{"compound": "orthorhombic Bi2WO6", "space_group": "Aea2", "system": "at 6 GPa", "method": "DFT (r2SCAN)", "remark": "doubtful: two programs disagree under PBEsol", "shortest distance from W to its first shell of neighbours [Å]": 1.798}